crystal & symmetry & case & theory & remark & result \\
\hline
MgZnAl4O8 & F-43m, cubic & - & DFT (PBEsol) & - & static dielectric constant κ 8.5 \\
Ni3Zn3GaSb & Amm2, orthorhombic & +1.2% equibiaxial strain in (001) & DFT (PBEsol) & - & lattice parameter along the a axis 4.276 Å; unit-cell parameter b 5.482 Å; lattice parameter c 9.285 Å; volumetric mass density 8.602 g cm⁻³; average nearest-neighbour interatomic distance 2.517 Å; minimum first-shell coordination distance d_min of Ga 2.491 Å \\
MnPtNi6 & P4/mmm, tetragonal & - & WC & doubtful: it includes the strain energy of another functional's geometry & ΔE_f -0.05 eV atom⁻¹ \\
Pb2HfZrO6 & R3m, rhombohedral & external pressure of 1.5 GPa & DFT (PBE) & - & lattice parameter along the a axis 5.887 Å; lattice parameter c 14.65 Å; volumetric mass density 8.839 g cm⁻³; average nearest-neighbour interatomic distance 2.123 Å; minimum first-shell coordination distance d_min of Zr 2.044 Å; longest Zr bond length in the first coordination shell 2.186 Å \\
ordered NiGe0.125Si0.875 & R3, rhombohedral & - & SevenNet-l3i5 (machine-learned potential) & - & min. optical phonon freq. at Γ (imag. as negative) 82.02 cm^-1 \\
InGa3Te2Se2 & P3m1, trigonal & -0.8% equibiaxial strain in (0001) & vdW-DF-cx & - & strain-induced change in total energy 1.180 meV atom⁻¹; avg. in-plane stress (+ = tension) -0.798 GPa \\
ScInSi2O7 & C2 & at 12 GPa & DFT (PBEsol) & - & direction-averaged hole mass m_h (harmonic mean) 2.018 m0 \\
LaScBr4Cl2 & Pm, monoclinic & uniaxial strain ∥ [001]: -1.5% & DFT (PBEsol) & - & strain-induced change in total energy 0.195 meV atom⁻¹; σ (uniaxial, tension positive) -0.151 GPa \\
SrPbZr2O6 & I-42m, tetragonal & - & DFT (PBE) & doubtful: it includes the strain energy of another functional's geometry & ΔE_f -2.87 eV atom⁻¹ \\
PbCaZr2O6 & P4/mmm & - & HSE06@PBE & - & calculated smallest valence-to-conduction band gap at the same k-point 4.328 eV \\
NiPd & P-3m1, trigonal & uniaxial strain ∥ [11-20]: -1% & CHGNet 0.3.0 (machine-learned potential) & - & atomic volume 13.3 Å3/atom \\
manganese metagermanate (MnGeO3) & R3c, rhombohedral & - & rigid-ion Morse (force field) & doubtful & min. optical phonon freq. at Γ (imag. as negative) 10.28 cm^-1 \\
ordered Cd0.875Hg0.125Te & Cm, monoclinic & - & DFT (PBEsol) & - & direction-averaged hole mass m_h (harmonic mean) 0.127 m0 \\
TiTa & Cmmm, orthorhombic & under uniaxial strain of +3% in the [100] direction, other dimensions fixed & DFT (PBEsol) & - & average nearest-neighbour interatomic distance 2.834 Å; minimum first-shell coordination distance d_min of Ta 2.834 Å; longest Ta bond length in the first coordination shell 2.834 Å \\
PbCd4S4Se & I-4m2, tetragonal & +3% biaxial strain parallel to (100), zero out-of-plane strain & PBE+D3 & - & electron band mass 0.19 m0 \\
Cs2SnPbCl3Br3 & Pm, monoclinic & external pressure of 1.5 GPa & PBE+D3(BJ) & - & electron band mass 0.19 m0 \\